DFT results

A two-dimensional (2D) nanosheet of MoS₄W was studied in PBE, where its computed band gap equals 1.87 eV.